Relaxed structures from a DFT study of P on Al's site in InAl3As4 (P-43m)

They can include metastable forms and reference structures, such as a clean host or a free molecule. Learned potentials proposed many of the starting structures, and made any amorphous part.

A periodic cell (Al35As48In12P, charge -1, atomic moments summing to 0.5 μB), relaxed in r2SCAN:
96
Lattice="5.7807 11.5614 5.7807 5.7807 5.7807 -11.5614 -5.7807 11.5614 -5.7807" pbc="T T T"
Al 2.866 23.055 -14.351
As 1.502 15.846 -13.075
As 4.265 18.861 -13.06
As 4.264 13.026 -13.027
Al 2.886 14.454 -11.559
In 0.012 17.401 -11.604
Al 2.847 20.329 -11.632
In 5.812 11.532 -11.506
In 5.77 23.139 -11.547
As 4.129 10.101 -10.073
As 1.497 13.075 -10.061
As 4.274 15.84 -10.061
As -1.512 15.871 -10.098
As 7.281 18.839 -10.051
As 1.515 18.887 -10.084
As 4.267 21.615 -10.061
As 7.308 13.045 -10.009
As 7.286 24.63 -10.034
P 4.986 8.027 -9.301
Al 5.769 14.439 -8.671
Al -0.016 14.47 -8.707
Al 2.862 17.341 -8.698
Al 8.666 17.328 -8.665
Al 5.759 20.227 -8.687
Al 2.883 23.119 -8.68
Al 8.658 23.102 -8.657
Al 5.764 26.018 -8.667
Al 2.843 11.601 -8.607
As 7.199 9.923 -7.432
As 1.456 10.065 -7.272
As -1.512 13.084 -7.325
As 4.288 13.059 -7.258
As 1.494 15.829 -7.302
As 7.274 15.828 -7.279
As 4.242 18.847 -7.311
As 10.046 18.838 -7.286
As 1.488 21.619 -7.291
As 7.258 21.594 -7.302
As 4.26 24.628 -7.287
As 4.094 7.264 -7.244
In 5.888 11.487 -5.864
In -5.748 11.581 -5.767
In -0.045 11.58 -5.773
Al -2.856 14.448 -5.776
Al 2.877 14.436 -5.786
Al 8.673 14.445 -5.766
In -0.004 17.339 -5.789
In 5.737 17.332 -5.8
Al 2.875 20.23 -5.788
Al 8.626 20.193 -5.776
In 5.783 23.12 -5.792
Al 2.835 8.729 -5.726
As 1.489 7.276 -4.261
As -1.497 10.025 -4.267
As 4.295 10.089 -4.293
As -4.19 13.058 -4.296
As 1.492 13.06 -4.27
As 7.271 13.058 -4.279
As 4.252 15.821 -4.28
As 10.055 15.846 -4.28
As -1.498 15.854 -4.268
As 1.505 18.839 -4.28
As 7.222 18.829 -4.276
As 4.264 21.622 -4.289
Al 2.883 5.771 -2.887
Al -0.02 8.633 -2.866
Al 5.764 8.667 -2.906
Al 2.876 11.537 -2.897
Al -2.865 11.558 -2.899
Al -0.013 14.447 -2.89
Al 5.747 14.414 -2.899
Al 2.876 17.325 -2.888
Al 8.602 17.306 -2.907
Al 0.004 20.226 -2.894
Al 5.746 20.227 -2.891
Al 2.878 23.112 -2.891
As 1.503 4.26 -1.496
As 4.262 7.287 -1.511
As 1.492 10.034 -1.502
As 4.238 13.053 -1.507
As 1.488 15.837 -1.493
As 7.236 15.792 -1.51
As 4.252 18.84 -1.502
As -1.504 18.863 -1.508
As 1.504 21.602 -1.512
Al 2.875 8.65 0.014
In -0.006 11.568 -0.012
In 5.77 11.567 -0.001
Al 2.877 14.448 0.006
Al 8.657 14.449 -0.003
In 5.774 17.337 -0.006
Al 2.879 20.225 0.009
As 4.27 10.049 1.501
As 7.278 13.071 1.513
As 4.269 15.835 1.506
Al 5.764 14.445 2.9

A periodic cell (Al35As48In12P, charge +1, atomic moments summing to 0.5 μB), relaxed in r2SCAN:
96
Lattice="5.7807 11.5614 5.7807 5.7807 5.7807 -11.5614 -5.7807 11.5614 -5.7807" pbc="T T T"
Al 2.904 17.319 -14.42
As 4.269 13.06 -13.066
As 1.505 15.824 -13.059
As 4.26 24.62 -13.073
In -0.004 11.566 -11.559
Al 2.898 14.442 -11.55
Al 2.899 20.194 -11.551
In 0.029 17.334 -11.547
As 4.286 10.064 -10.058
As -1.501 15.836 -10.067
As 4.28 15.838 -10.06
As 4.273 21.618 -10.067
As 1.518 13.054 -10.05
As 1.51 18.845 -10.041
As 7.29 24.622 -10.047
P 5.78 8.66 -8.669
Al 0.006 14.45 -8.669
Al 5.782 14.458 -8.67
Al 2.897 17.329 -8.664
Al 0.002 20.231 -8.661
Al 5.782 20.223 -8.671
Al 2.888 23.107 -8.669
Al 5.782 26.003 -8.671
Al 2.881 11.563 -8.63
As 4.26 7.288 -7.277
As 1.49 10.06 -7.277
As 7.273 10.062 -7.286
As -1.52 13.071 -7.295
As 4.265 13.085 -7.29
As 1.502 15.837 -7.281
As 7.283 15.838 -7.282
As 4.264 18.855 -7.291
As 1.502 21.614 -7.279
As 7.287 21.619 -7.276
As 4.27 24.626 -7.297
Al 2.872 8.706 -5.761
In -0.01 11.579 -5.775
In 5.742 11.583 -5.769
Al 8.664 14.443 -5.787
Al -2.873 14.485 -5.798
Al 2.886 14.46 -5.77
In 5.772 17.348 -5.787
In 11.532 17.338 -5.796
In 0.006 17.358 -5.784
Al 2.889 20.233 -5.773
Al 8.66 20.195 -5.788
Al 2.894 26.008 -5.786
As 1.509 7.286 -4.281
As -1.508 10.056 -4.281
As 4.278 10.056 -4.266
As -4.26 13.066 -4.285
As 1.511 13.066 -4.27
As 7.293 13.057 -4.277
As -1.492 15.836 -4.283
As 4.281 15.839 -4.276
As 10.059 15.825 -4.283
As 1.512 18.849 -4.265
As 7.283 18.848 -4.268
As 4.276 21.62 -4.273
Al 2.898 5.78 -2.9
Al 0.002 8.671 -2.886
Al 2.89 11.56 -2.882
Al 0.009 14.45 -2.891
Al 5.784 14.449 -2.894
Al -2.879 17.343 -2.929
Al 2.891 17.334 -2.887
Al 8.66 17.321 -2.921
Al -0.005 20.228 -2.892
Al 5.773 20.233 -2.888
Al 2.882 23.115 -2.89
As 1.507 4.279 -1.517
As 4.267 7.289 -1.512
As 1.504 10.056 -1.503
As -1.506 13.068 -1.514
As 4.273 13.074 -1.51
As 1.504 15.834 -1.504
As 7.291 15.84 -1.502
As 4.263 18.857 -1.511
As 1.499 21.617 -1.496
In 0.038 5.801 -0.014
Al 2.898 8.678 -0.003
In 0.005 11.565 0.002
In 5.78 11.57 0
Al 2.894 14.452 0
In 0.002 17.346 -0.004
In 5.777 17.351 -0.01
Al 2.884 20.228 0.006
As 1.512 7.3 1.508
As 4.28 10.058 1.502
As 1.512 13.069 1.507
As 7.293 13.072 1.507
As 4.284 15.838 1.498
Al 2.885 11.549 2.884
Al 5.784 14.451 2.881
Al 2.895 17.327 2.89
As 4.269 13.071 4.258

A periodic cell (Al35As48In12P, charge -2), relaxed in r2SCAN with forces of up to 0.10 eV/Å left:
96
Lattice="5.7807 11.5614 5.7807 5.7807 5.7807 -11.5614 -5.7807 11.5614 -5.7807" pbc="T T T"
Al -0.005 14.473 -14.433
Al 2.885 23.053 -14.339
As 1.528 15.88 -13.091
As 4.287 18.857 -13.05
As 4.28 13.018 -13.014
In -0.006 17.49 -11.699
Al 2.897 14.472 -11.574
Al 2.863 20.335 -11.634
In 5.831 11.537 -11.464
Al -2.888 14.444 -11.55
In 5.776 23.145 -11.528
Al 2.963 8.526 -11.377
As 4.014 10.256 -10.07
As 1.479 13.122 -10.083
As 4.288 15.845 -10.061
As -1.495 15.925 -10.141
As 1.51 18.896 -10.098
As 7.336 13.065 -9.989
As 7.305 18.838 -10.027
As 4.276 21.613 -10.047
As 7.296 24.622 -10.003
P 4.889 8.216 -9.302
Al -2.89 11.546 -8.654
Al 5.782 14.45 -8.66
Al -0.014 14.518 -8.748
Al 2.86 17.349 -8.714
Al 5.79 20.246 -8.665
Al 2.895 23.126 -8.671
Al 2.787 11.691 -8.575
Al 8.7 17.341 -8.636
Al 8.653 23.072 -8.611
As 7.211 9.906 -7.452
As -1.472 13.105 -7.374
As 4.002 7.315 -7.319
As 1.44 10.089 -7.269
As 1.499 15.844 -7.305
As 7.284 15.84 -7.267
As 4.237 18.856 -7.33
As 1.491 21.622 -7.289
As 4.283 24.623 -7.273
As 4.295 13.084 -7.231
As 7.329 21.509 -7.236
In 5.91 11.477 -5.882
In 0.005 5.769 -5.771
Al -2.894 8.654 -5.751
In -0.07 11.59 -5.771
Al -2.804 14.395 -5.77
Al 2.868 14.445 -5.773
Al 8.691 14.462 -5.75
In 0.013 17.346 -5.771
In 5.701 17.324 -5.812
Al 2.887 20.234 -5.787
In 5.828 23.087 -5.808
Al 2.811 8.735 -5.731
In -5.668 11.653 -5.672
As -1.444 9.973 -4.26
As 4.297 10.091 -4.306
As 1.487 13.057 -4.266
As 7.279 13.056 -4.281
As 4.244 15.814 -4.266
As -1.478 15.859 -4.265
As 10.07 15.873 -4.268
As 7.158 18.792 -4.255
As 1.522 18.852 -4.266
As 4.27 21.631 -4.292
As 1.511 7.261 -4.246
As -4.064 13.082 -4.241
Al 2.895 5.758 -2.87
Al 5.767 8.671 -2.911
Al -2.792 11.541 -2.945
Al 2.877 11.53 -2.897
Al 5.745 14.397 -2.896
Al -0.003 14.453 -2.876
Al 2.886 17.329 -2.872
Al 8.553 17.284 -2.903
Al 0.032 20.241 -2.864
Al 5.733 20.233 -2.88
Al 0.002 2.889 -2.848
Al 0.011 8.601 -2.846
As 1.529 4.252 -1.457
As 4.276 7.291 -1.5
As 1.508 10.03 -1.486
As 4.235 13.046 -1.5
As 1.501 15.841 -1.473
As 7.225 15.759 -1.493
As 4.259 18.836 -1.482
As -1.491 18.872 -1.496
As 1.512 21.618 -1.469
Al 2.9 8.66 0.032
In 0.018 11.58 0.003
In 5.784 11.577 0.012
Al 2.892 14.451 0.028
As 4.296 10.057 1.523
As 7.293 13.074 1.534
As 4.283 15.834 1.531
As 4.312 13.043 4.313

A periodic cell (Al17As24In6P, charge -2), relaxed in r2SCAN with forces of up to 0.19 eV/Å left:
48
Lattice="-5.7807 -5.7807 5.7807 -5.7807 5.7807 5.7807 -5.7807 0 -11.5614" pbc="T T T"
As -7.49 1.448 -7.289
As -10.035 -1.608 -7.217
In -5.721 0.048 -5.93
Al -8.735 2.874 -5.776
In -11.457 -5.692 -5.653
Al -8.639 -2.999 -5.678
In -11.543 -0.117 -5.696
As -7.187 -1.461 -4.351
As -10.066 1.46 -4.221
As -10.099 -4.145 -4.091
Al -8.535 0.021 -2.88
Al -2.86 -0.015 -2.931
Al -11.575 2.87 -2.874
Al -14.496 -0.016 -2.84
P -12.245 -2.414 -2.46
As -9.75 -1.54 -1.563
As -9.988 4.271 -1.587
As -4.237 -1.53 -1.539
As -13.05 1.472 -1.494
As -7.181 1.564 -1.537
In -11.483 -0.199 -0.214
Al -8.52 -2.867 -0.026
In -5.78 -0.037 -0.045
Al -8.652 2.876 -0.041
As -9.984 -4.273 1.425
As -13.026 -1.541 1.429
As -10.057 1.457 1.408
As -4.307 1.458 1.499
As -7.256 4.25 1.476
As -7.219 -1.501 1.551
Al -11.501 -2.875 2.798
Al -14.403 0.03 2.757
Al -8.646 0.032 2.846
Al -11.507 2.877 2.816
Al -5.781 -2.904 2.943
Al -2.959 -0.106 2.874
Al -5.79 2.866 2.911
As -10.025 -1.507 4.195
As -12.98 1.473 4.23
As -7.275 -4.331 4.29
As -7.253 1.447 4.315
As -4.343 4.279 4.31
Al -8.744 -2.966 5.706
In -11.504 -0.021 5.755
Al -8.65 2.869 5.782
As -7.541 -1.496 7.222
As -10.072 1.526 7.299
As -7.272 4.265 7.271

A periodic cell (Al35As48In12P, charge -2), relaxed in r2SCAN:
96
Lattice="5.7807 11.5614 5.7807 5.7807 5.7807 -11.5614 -5.7807 11.5614 -5.7807" pbc="T T T"
As 1.46 19.004 -15.655
Al 2.908 11.543 -14.424
Al 0.003 14.465 -14.438
As 1.523 15.862 -13.088
As 1.774 21.627 -13.116
As 4.272 13.004 -12.973
In -0.014 17.423 -11.664
In 0.013 11.576 -11.552
Al -2.886 14.445 -11.55
Al 2.868 14.454 -11.553
Al 2.989 20.282 -11.567
In 5.804 11.454 -11.456
In 5.79 23.13 -11.538
As 4.069 10.041 -10.059
As 4.295 15.823 -10.065
As -1.506 15.896 -10.096
As 1.527 18.87 -10.107
As 1.484 13.099 -10.034
As 4.326 21.62 -9.995
As 7.307 24.625 -10.024
Al -2.857 11.561 -8.653
Al 5.787 14.417 -8.676
Al -0.021 14.492 -8.696
Al 2.882 17.33 -8.714
Al 0 20.209 -8.694
Al 2.879 23.125 -8.678
Al 2.833 11.545 -8.626
Al 5.808 20.217 -8.649
P 5.034 9.096 -8.125
As 3.957 7.187 -7.263
As 1.434 10.055 -7.259
As 4.288 13.036 -7.295
As -1.497 13.106 -7.306
As 1.527 15.829 -7.301
As 7.288 15.804 -7.281
As 4.258 18.835 -7.313
As 1.499 21.602 -7.292
As 7.287 21.605 -7.274
As 4.271 24.627 -7.288
In 5.84 11.398 -5.945
In 0.011 5.777 -5.759
Al -2.871 8.669 -5.754
In -0.058 11.561 -5.768
Al 2.897 14.406 -5.798
Al 8.681 14.425 -5.758
In 0.035 17.33 -5.782
In 5.741 17.302 -5.807
Al 8.627 20.15 -5.811
Al 2.899 20.225 -5.788
Al 2.811 8.677 -5.75
In -5.644 11.656 -5.656
Al -2.896 14.348 -5.691
As 4.294 10.037 -4.304
As 1.511 13.035 -4.278
As 7.252 13.009 -4.318
As -1.451 15.825 -4.29
As 4.262 15.795 -4.278
As 10.082 15.837 -4.303
As 1.537 18.845 -4.266
As 7.232 18.797 -4.288
As 4.283 21.612 -4.286
As 1.469 7.275 -4.201
As -1.492 10.022 -4.226
Al -2.906 11.61 -2.97
Al 0.005 2.872 -2.85
Al 2.873 5.753 -2.86
Al 2.895 11.507 -2.906
Al 0.019 14.433 -2.884
Al 5.766 14.374 -2.91
Al 8.569 17.213 -2.941
Al 2.9 17.313 -2.88
Al 5.763 20.215 -2.883
Al 0.079 20.28 -2.869
Al -0.032 8.618 -2.813
Al -2.736 17.366 -2.842
As 1.533 4.222 -1.458
As 4.29 7.267 -1.505
As 1.52 10.019 -1.488
As -1.472 13.04 -1.51
As 4.246 13.031 -1.507
As 1.512 15.825 -1.483
As 7.221 15.759 -1.494
As 4.268 18.828 -1.493
As -1.413 18.926 -1.494
As 1.544 21.654 -1.464
Al 2.902 8.629 0.017
In 0.026 11.551 -0.004
In 5.789 11.559 0.001
Al 2.897 14.434 0.019
As 1.547 7.243 1.544
As 4.301 10.034 1.506
As 1.532 13.04 1.532
As 7.296 13.06 1.524
As 4.287 15.817 1.524
Al 2.919 11.522 2.913
As 4.304 13.011 4.304

A periodic cell (Al17As24In6P, charge -2), relaxed in r2SCAN with forces of up to 0.13 eV/Å left:
48
Lattice="-5.7807 -5.7807 5.7807 -5.7807 5.7807 5.7807 -5.7807 0 -11.5614" pbc="T T T"
As -7.287 -1.506 -9.971
Al -8.678 0.024 -8.553
As -7.222 1.638 -7.453
As -10.012 -1.553 -7.189
As -10.111 4.319 -7.205
In -5.826 0.097 -5.916
Al -8.675 2.783 -5.863
Al -8.484 -2.952 -5.831
In -11.564 -5.689 -5.615
As -7.113 -1.553 -4.346
As -10.066 1.444 -4.323
As -9.824 -4.215 -4.228
As -4.261 1.408 -4.236
P -10.667 -2.243 -3.163
Al -8.812 -0.308 -3.095
Al -11.496 2.849 -2.912
Al -5.803 2.839 -2.917
Al -2.875 -0.066 -2.841
As -12.977 1.386 -1.585
As -7.336 1.42 -1.618
As -10.031 4.259 -1.501
As -4.261 -1.541 -1.441
As -9.645 -1.498 -1.176
In -11.526 -0.116 -0.014
In -5.848 0.001 -0.015
Al -8.632 2.828 -0.048
Al -8.485 -3.049 0.215
As -13.082 -1.586 1.459
As -10.03 1.455 1.487
As -4.33 1.464 1.53
As -7.282 4.23 1.51
As -7.199 -1.53 1.636
Al -14.364 -0.06 2.927
Al -8.661 -0.012 2.916
Al -11.487 2.856 2.902
Al -5.787 2.881 2.944
Al -5.731 -2.913 3.012
As -10.102 -1.533 4.206
As -7.306 -4.297 4.334
As -12.978 1.451 4.316
As -7.287 1.481 4.322
Al -8.784 -2.885 5.772
In -11.495 -0.06 5.824
Al -8.644 2.875 5.842
In -5.885 -0.14 5.878
As -7.454 -1.627 7.288
As -10.068 1.51 7.331
Al -8.703 -0.077 8.62

A periodic cell (Al17As24In6P, charge +2), relaxed in HSE06:
48
Lattice="-5.7807 -5.7807 5.7807 -5.7807 5.7807 5.7807 -5.7807 0 -11.5614" pbc="T T T"
As -7.212 1.564 -7.327
Al -8.68 -2.809 -5.796
In -11.509 0.011 -5.808
In -5.714 -0.002 -5.771
Al -8.665 2.973 -5.763
As -7.276 -1.486 -4.296
As -10.044 1.522 -4.3
As -10.13 -4.223 -4.237
As -12.998 -1.539 -4.233
Al -8.67 0.011 -2.952
P -11.563 -2.878 -2.891
Al -2.892 -0.011 -2.889
Al -11.564 2.9 -2.89
Al -5.8 2.881 -2.85
Al -14.458 0.013 -2.829
As -7.27 -4.27 -1.5
As -15.848 -1.49 -1.487
As -10.13 -1.54 -1.546
As -4.269 -1.518 -1.511
As -13.084 1.522 -1.479
As -7.316 1.469 -1.495
As -10.053 4.252 -1.495
Al -8.67 -2.95 0.01
In -11.615 0.014 0.026
In -5.777 -0.021 -0.017
In -0.066 -0.003 -0.014
Al -8.666 2.868 0.016
As -10.068 -4.266 1.532
As -13.085 -1.472 1.548
As -7.296 -1.511 1.475
As -10.05 1.472 1.498
As -4.297 1.511 1.502
As -7.294 4.266 1.511
Al -2.88 0.016 2.811
Al -5.768 -2.898 2.85
Al -8.673 -0.033 2.89
Al -11.548 2.884 2.876
Al -5.801 2.884 2.906
Al -14.464 0.015 2.97
As -4.257 -1.474 4.232
As -7.278 -4.265 4.251
As -10.047 -1.515 4.304
As -7.296 1.469 4.286
Al -8.677 -2.95 5.773
In -11.565 -0.021 5.793
Al -8.678 2.869 5.768
As -10.033 1.472 7.276
As -7.289 4.255 7.275

A periodic cell (Al17As24In6P, charge +1, net moment 1 μB), relaxed in HSE06:
48
Lattice="-5.7807 -5.7807 5.7807 -5.7807 5.7807 5.7807 -5.7807 0 -11.5614" pbc="T T T"
As -7.269 1.506 -7.287
Al -8.667 -2.846 -5.785
In -11.533 -0.008 -5.788
In -5.729 0.003 -5.78
Al -8.676 2.935 -5.774
As -10.078 -4.272 -4.273
As -7.265 -1.487 -4.292
As -10.054 1.508 -4.289
P -11.57 -2.888 -2.888
Al -14.466 0.008 -2.856
Al -8.662 0.006 -2.923
Al -2.893 -0.005 -2.89
Al -11.564 2.896 -2.893
Al -5.793 2.888 -2.873
As -7.266 -4.276 -1.497
As -10.061 -1.509 -1.506
As -4.274 -1.509 -1.506
As -13.071 1.509 -1.492
As -7.298 1.486 -1.495
As -10.053 4.261 -1.502
Al -8.659 -2.921 0.009
In -11.587 -0.003 0.003
In -5.782 -0.014 -0.009
In -0.043 0.005 -0.009
Al -8.669 2.88 0.009
As -10.062 -4.266 1.519
As -13.074 -1.488 1.521
As -7.288 -1.498 1.495
As -10.059 1.483 1.49
As -4.3 1.505 1.502
As -7.288 4.275 1.507
Al -2.894 0.006 2.845
Al -5.778 -2.892 2.872
Al -14.452 0.009 2.935
Al -8.674 -0.008 2.89
Al -11.55 2.886 2.881
Al -5.799 2.884 2.903
As -7.285 -4.266 4.265
As -10.057 -1.504 4.282
As -4.268 -1.494 4.257
As -7.289 1.48 4.295
As -4.294 4.287 4.289
Al -8.689 -2.921 5.775
In -11.558 -0.015 5.789
Al -8.676 2.88 5.776
As -7.287 -1.505 7.288
As -10.05 1.488 7.279
As -7.287 4.269 7.277

A periodic cell (Al17As24In6P), relaxed in HSE06:
48
Lattice="-5.7807 -5.7807 5.7807 -5.7807 5.7807 5.7807 -5.7807 0 -11.5614" pbc="T T T"
As -10.061 -1.531 -7.272
As -7.338 1.464 -7.279
Al -8.652 -2.886 -5.768
In -11.557 -0.029 -5.763
In -5.763 0.012 -5.796
Al -8.693 2.894 -5.784
As -10.038 -4.301 -4.282
As -7.26 -1.49 -4.282
As -10.062 1.498 -4.272
P -11.574 -2.885 -2.88
Al -8.639 0.019 -2.895
Al -2.898 -0.003 -2.894
Al -11.567 2.891 -2.89
As -7.269 -4.281 -1.5
As -9.975 -1.476 -1.48
As -4.278 -1.505 -1.5
As -13.064 1.496 -1.502
As -7.269 1.522 -1.506
As -10.056 4.275 -1.511
Al -8.636 -2.889 0.012
In -11.558 -0.02 -0.018
In -5.792 -0.003 -0.008
In -0.022 0.011 0.002
Al -8.672 2.892 -0.003
As -10.052 -4.269 1.494
As -13.065 -1.513 1.489
As -7.275 -1.488 1.524
As -1.508 -1.504 1.505
As -10.064 1.5 1.484
As -4.299 1.5 1.504
As -7.285 4.279 1.502
Al -11.551 -2.88 2.876
Al -5.791 -2.895 2.902
Al -14.434 -0.005 2.899
Al -8.668 0.021 2.889
Al -2.926 -0.019 2.878
Al -11.552 2.887 2.888
Al -5.795 2.887 2.897
As -7.302 -4.274 4.278
As -10.058 -1.489 4.254
As -7.276 1.493 4.303
As -4.297 4.282 4.283
Al -8.709 -2.898 5.77
In -11.551 -0.01 5.781
Al -8.672 2.887 5.785
As -7.352 -1.496 7.265
As -10.068 1.507 7.285
Al -8.696 0.007 8.682

A periodic cell (Al17As24In6P, charge -1, net moment 1 μB), relaxed in HSE06 with forces of up to 0.13 eV/Å left:
48
Lattice="-5.7807 -5.7807 5.7807 -5.7807 5.7807 5.7807 -5.7807 0 -11.5614" pbc="T T T"
As -7.272 -1.487 -10.03
As -7.386 1.504 -7.253
As -10.053 -1.55 -7.236
In -5.697 0.056 -5.825
In -11.518 -5.729 -5.714
Al -8.611 -2.893 -5.729
In -11.511 -0.026 -5.706
Al -8.692 2.956 -5.734
As -7.243 -1.419 -4.289
As -9.955 -4.274 -4.222
As -10.005 1.5 -4.227
P -12.342 -3.492 -3.539
Al -5.771 -2.862 -2.908
Al -2.882 0.021 -2.883
Al -11.547 2.888 -2.885
Al -8.668 -0.037 -2.776
Al -14.499 0.085 -2.786
As -10.108 -1.64 -1.669
As -7.252 -4.236 -1.481
As -4.26 -1.495 -1.492
As -13.005 1.511 -1.452
As -7.246 1.544 -1.513
As -10.004 4.283 -1.53
Al -8.682 -2.763 -0.067
In -11.396 -0.076 -0.092
In -5.795 0.002 0.003
Al -8.644 2.896 0.01
As -9.988 -4.227 1.479
As -12.988 -1.48 1.473
As -7.278 -1.496 1.532
As -10.047 1.522 1.505
As -4.306 1.497 1.53
As -7.269 4.294 1.518
Al -11.528 -2.88 2.861
Al -5.806 -2.881 2.932
Al -14.355 0.006 2.886
Al -8.663 0.021 2.898
Al -2.931 -0.015 2.913
Al -5.799 2.88 2.918
As -7.285 -4.279 4.31
As -10.04 -1.507 4.264
As -7.272 1.479 4.339
As -4.306 4.283 4.295
Al -8.69 -2.904 5.816
In -11.527 0.01 5.777
Al -8.654 2.906 5.813
As -7.44 -1.414 7.306
As -10.068 1.541 7.319

A periodic cell (Al17As24In6P, charge -2), relaxed in HSE06 with forces of up to 0.15 eV/Å left:
48
Lattice="-5.7807 -5.7807 5.7807 -5.7807 5.7807 5.7807 -5.7807 0 -11.5614" pbc="T T T"
As -7.291 -1.481 -10.004
As -7.458 1.528 -7.341
As -10.091 -1.594 -7.155
In -5.704 0.113 -5.934
Al -8.724 2.942 -5.777
Al -8.571 -2.957 -5.699
In -11.585 -0.056 -5.644
In -11.537 -5.58 -5.542
As -7.198 -1.396 -4.346
As -10.008 1.488 -4.242
As -9.797 -4.293 -4.13
P -12.331 -3.266 -3.496
Al -5.76 -2.856 -2.939
Al -2.862 0.001 -2.895
Al -11.524 2.892 -2.899
Al -8.638 -0.049 -2.814
Al -14.593 0.141 -2.724
As -10.07 -1.652 -1.701
As -9.966 4.29 -1.561
As -7.212 -4.265 -1.512
As -4.259 -1.496 -1.499
As -12.979 1.516 -1.478
As -7.236 1.543 -1.536
Al -8.652 -2.786 -0.102
In -11.38 -0.097 -0.13
In -5.809 -0.001 -0.004
Al -8.637 2.896 -0.008
As -9.953 -4.264 1.439
As -12.916 -1.591 1.412
As -7.296 -1.494 1.527
As -10.042 1.512 1.481
As -7.245 4.281 1.507
As -4.343 1.466 1.56
Al -11.476 -2.924 2.833
Al -14.234 -0.077 2.81
Al -8.68 0.014 2.903
Al -5.841 -2.862 2.96
Al -3 -0.07 2.955
Al -5.795 2.893 2.956
As -7.297 -4.287 4.323
As -10.027 -1.547 4.266
As -7.284 1.474 4.347
As -4.399 4.348 4.38
In -11.49 0.005 5.775
Al -8.655 2.914 5.821
Al -8.69 -2.952 5.875
As -7.646 -1.326 7.31
As -10.104 1.59 7.336

A periodic cell (Al17As24In6P, net moment 2 μB), relaxed in HSE06:
48
Lattice="-5.7807 -5.7807 5.7807 -5.7807 5.7807 5.7807 -5.7807 0 -11.5614" pbc="T T T"
As -7.283 -1.503 -10.044
As -10.062 -1.522 -7.258
As -7.347 1.477 -7.272
In -11.565 -5.771 -5.764
Al -8.639 -2.872 -5.757
In -5.718 0.025 -5.79
Al -8.683 2.934 -5.753
In -11.539 -0.008 -5.738
As -9.997 -4.322 -4.276
As -7.262 -1.459 -4.285
As -10.033 1.506 -4.255
P -11.864 -3.11 -3.107
Al -2.887 0.005 -2.888
Al -11.557 2.89 -2.884
Al -8.661 -0.006 -2.847
Al -14.487 0.054 -2.831
As -10.075 -1.564 -1.59
As -7.262 -4.251 -1.495
As -4.268 -1.506 -1.505
As -13.045 1.511 -1.475
As -7.264 1.525 -1.506
As -10.031 4.274 -1.516
Al -8.673 -2.838 -0.034
In -11.49 -0.038 -0.049
In -5.788 -0.008 -0.006
Al -8.655 2.891 0.005
As -10.019 -4.245 1.5
As -13.026 -1.493 1.49
As -7.286 -1.498 1.513
As -10.05 1.507 1.495
As -4.295 1.5 1.512
As -7.277 4.279 1.516
Al -11.545 -2.885 2.88
Al -5.796 -2.882 2.905
Al -14.389 -0.007 2.914
Al -8.666 0.012 2.888
Al -2.93 -0.024 2.877
Al -11.551 2.9 2.872
Al -5.792 2.88 2.907
As -7.29 -4.271 4.289
As -10.053 -1.493 4.267
As -7.283 1.487 4.311
As -4.292 4.278 4.285
Al -8.709 -2.905 5.773
In -11.552 0.003 5.786
Al -8.67 2.895 5.793
As -7.388 -1.47 7.289
As -10.067 1.524 7.3

A periodic cell (Al17As24In6P, charge +2), relaxed in DD-RSH-CAM:
48
Lattice="-5.7807 -5.7807 5.7807 -5.7807 5.7807 5.7807 -5.7807 0 -11.5614" pbc="T T T"
As -7.208 1.565 -7.326
Al -8.683 -2.809 -5.795
In -11.509 0.011 -5.808
In -5.715 -0.003 -5.771
Al -8.662 2.972 -5.764
As -7.278 -1.488 -4.295
As -10.043 1.523 -4.301
As -10.134 -4.222 -4.237
As -12.995 -1.539 -4.231
Al -8.673 0.008 -2.951
P -11.564 -2.879 -2.891
Al -2.892 -0.01 -2.889
Al -11.564 2.899 -2.89
Al -14.455 0.01 -2.829
Al -5.801 2.882 -2.849
As -7.271 -4.268 -1.501
As -15.846 -1.492 -1.488
As -10.133 -1.542 -1.548
As -4.268 -1.519 -1.512
As -13.085 1.523 -1.478
As -7.318 1.468 -1.495
As -10.053 4.251 -1.496
Al -8.673 -2.948 0.008
In -11.615 0.014 0.026
In -5.776 -0.02 -0.016
In -0.065 -0.003 -0.014
Al -8.666 2.869 0.016
As -10.068 -4.264 1.533
As -13.086 -1.471 1.549
As -7.298 -1.512 1.474
As -10.048 1.471 1.499
As -4.295 1.513 1.504
As -7.295 4.266 1.512
Al -5.767 -2.897 2.85
Al -2.877 0.018 2.812
Al -8.673 -0.035 2.891
Al -11.547 2.884 2.875
Al -5.801 2.884 2.907
Al -14.467 0.017 2.969
As -4.256 -1.473 4.23
As -7.278 -4.264 4.25
As -10.046 -1.516 4.305
As -7.297 1.469 4.286
Al -8.674 -2.949 5.775
In -11.566 -0.021 5.793
Al -8.678 2.869 5.768
As -10.031 1.471 7.277
As -7.289 4.255 7.276

A periodic cell (Al17As24In6P, charge +1, net moment 1 μB), relaxed in DD-RSH-CAM:
48
Lattice="-5.7807 -5.7807 5.7807 -5.7807 5.7807 5.7807 -5.7807 0 -11.5614" pbc="T T T"
As -7.273 1.51 -7.293
Al -8.667 -2.847 -5.786
In -11.535 -0.005 -5.786
In -5.73 0.006 -5.778
Al -8.676 2.934 -5.775
As -10.072 -4.268 -4.268
As -7.268 -1.493 -4.289
As -10.049 1.512 -4.284
P -11.568 -2.888 -2.888
Al -14.466 0.005 -2.856
Al -8.662 0.003 -2.923
Al -2.892 -0.008 -2.89
Al -11.563 2.897 -2.893
Al -5.792 2.889 -2.873
As -7.27 -4.272 -1.504
As -10.059 -1.511 -1.508
As -4.272 -1.511 -1.508
As -13.075 1.513 -1.498
As -7.302 1.49 -1.502
As -10.051 4.259 -1.504
Al -8.659 -2.922 0.007
In -11.589 0 0.005
In -5.783 -0.011 -0.007
In -0.045 0.008 -0.006
Al -8.668 2.879 0.008
As -10.057 -4.262 1.524
As -13.078 -1.494 1.524
As -7.292 -1.504 1.498
As -10.054 1.487 1.495
As -4.295 1.509 1.507
As -7.292 4.269 1.51
Al -2.894 0.004 2.844
Al -5.777 -2.891 2.872
Al -14.452 0.006 2.934
Al -8.674 -0.011 2.89
Al -11.548 2.886 2.881
Al -5.798 2.885 2.903
As -7.289 -4.262 4.258
As -10.056 -1.506 4.28
As -4.266 -1.497 4.254
As -7.293 1.484 4.288
As -4.293 4.285 4.287
Al -8.689 -2.922 5.774
In -11.559 -0.012 5.791
Al -8.676 2.879 5.775
As -7.29 -1.511 7.291
As -10.045 1.493 7.284
As -7.291 4.263 7.281
